DFT results

With GGA-PBEsol, we obtain for orthorhombic NiCoGeSi in Pmc2$_{1}$, no. 26 (-0.75% uniaxial deformation along [010]) a density of states within about 0.2 eV of the Fermi level of 0.328 states/eV per atom, an energy relative to the unstrained cell of 0.354 meV/atom and a uniaxial stress, positive in tension of -1.160 GPa.
Calculations on NbGa2 in P6/mmm with GGA-PBEsol yield a volume of 16 Å³/atom.
Calculations on monoclinic TiZr$_{2}$GeO$_{8}$ in Cm, no. 8 with GGA-PBEsol yield a volume of 13 Å³/atom.
Calculations on In2AlSb3 in C2221 with r²SCAN+D4 (remark: doubtful: it includes the strain energy of another functional's geometry) yield a formation energy of -0.2 eV/atom.
With GGA-PBE, we obtain for monoclinic ordered In$_{0.75}$Ga$_{0.25}$P in Cm, no. 8 (+1% (100) biaxial strain, out-of-plane dimension fixed) a hole mass (harmonic mean over directions) of 0.120 m_e, an energy relative to the unstrained cell of 2.244 meV/atom and a mean in-plane stress, positive in tension of 1.460 GPa.
With r²SCAN, we obtain for PbNi2O3 in Cmmm (at 4 GPa) a volume of 13 Å³/atom.
With r²SCAN, we obtain for tetragonal intermetallic Hf$_{2}$Au in I4/mmm, no. 139 (with the lattice vectors of Hf$_{2}$Cu) (remark: without LO-TO splitting) a highest zone-center phonon of 193 cm-1.
With GFN1-xTB (tight binding), we obtain for In3P2As in P3m1 an elastic constant C44 of 17.97 GPa.
Calculations on tetragonal ordered Hf$_{0.5}$Zr$_{0.5}$O$_{2}$ in P$\bar{4}$m2, no. 115 (at 8 gigapascals) with GGA-PBEsol yield a volume of 11 Å³/atom.
With r²SCAN, we obtain for tetragonal lead aluminum zirconium oxide (PbAl$_{2}$ZrO$_{6}$) in I$\bar{4}$2m, no. 121 an electron effective mass of 0.97 m_e.
Calculations on marcasite-type ruthenium diarsenide (-0.75% uniaxial deformation along [010]) with GGA-PBEsol yield a longest distance from Ru to its first shell of neighbours of 2.467 Å and a mean transverse strain of 0.146 %.
With GGA-PBE, we obtain for hexagonal intermetallic Co$_{2}$RuNi in P$\bar{6}$m2, no. 187 (remark: not the ground state) a formation energy of 0.1 eV/atom.